Calculated properties

- CrCoSi2 in P21, (001) slab, film thickness 13.6 Å: DFT-PBEsol net magnetic moment μ 0.32 Bohr magnetons per atom
- VO2, (100) thin film, ≈9-Å-thick layer: DFT-PBEsol net magnetic moment μ 0.33 Bohr magnetons per atom
- alpha′-CoFe, (110) slab, film thickness 9.9 Å: DFT-PBEsol net magnetic moment μ 2.22 Bohr magnetons per atom
- CoRh, (001) thin film, approximately 8 Å in thickness, {10-11}-oriented with respect to the parent hexagonal axes: DFT-PBEsol net magnetic moment μ 1.24 Bohr magnetons per atom
- MoFe2B4 in Immm, (001) surface, 6.2 Å film: DFT (r2SCAN) net magnetic moment μ 0.58 Bohr magnetons per atom
- β-V2Mn2O7, (110) slab, film thickness 5.1 Å: DFT-PBE net magnetic moment μ 0.91 Bohr magnetons per atom
- CuLi2O2 in Immm, (010) slab, film thickness 5.6 Å: DFT (r2SCAN) net magnetic moment μ 0.20 Bohr magnetons per atom
- SnMn3 in P63/mmc: DFT-PBE net magnetic moment μ 1.26 Bohr magnetons per atom
- Au2Ti in I4/mmm, (001) slab, film thickness 12.7 Å: AM05 net magnetic moment μ 0.11 Bohr magnetons per atom
- Cu3Ni2 in C2/m, (001) slab, film thickness 15.9 Å: DFT-PBEsol net magnetic moment μ 0.08 Bohr magnetons per atom
- VTiHf2O8 in P-1: DFT-PBEsol net magnetic moment μ 0.08 Bohr magnetons per atom
- NbTiO4 in F222: DFT (r2SCAN) net magnetic moment μ 0.12 Bohr magnetons per atom
- Co2FeSe4 in C2/m: DFT-PBE net magnetic moment μ 0.33 Bohr magnetons per atom
- RuTiCaSrO6 in Pmmm: DFT-PBE net magnetic moment μ 0.02 Bohr magnetons per atom
- MnOF in Pnma, nanosheet, 2-layer: PBE+U net magnetic moment μ 1.33 Bohr magnetons per atom
- AlCuCo2, (001) thin film, approximately 8 Å thick, indexed in the ordered unit cell, with In on the outermost Al sites: DFT-PBEsol net magnetic moment μ 0.62 Bohr magnetons per atom
- L12 Fe3Ge, (111) slab, film thickness 4.1 Å: DFT-PBEsol net magnetic moment μ 1.73 Bohr magnetons per atom
- ZnMn in Pm-3m, (110) slab, film thickness 10.4 Å: DFT-PBEsol net magnetic moment μ 1.56 Bohr magnetons per atom
- SbVTe2Se2, nanosheet: hybrid DFT (HSE06) net magnetic moment μ 0.22 Bohr magnetons per atom
- inverse Heusler NiFe2Si, (110) slab, film thickness 5.9 Å: DFT-PBEsol net magnetic moment μ 1.15 Bohr magnetons per atom
- NiIBr in R3m, nanosheet, 4-layer: rev-vdW-DF2 net magnetic moment μ 0.66 Bohr magnetons per atom
- rutile CrO2 in P42/mnm, (100) slab, film thickness 8.9 Å: DFT-PBE net magnetic moment μ 0.67 Bohr magnetons per atom
- EuTe in Fm-3m: DFT-PBEsol net magnetic moment μ 3.48 Bohr magnetons per atom
- NiCo5 in P2/m, (001) slab, film thickness 6.0 Å: DFT-PBEsol net magnetic moment μ 1.54 Bohr magnetons per atom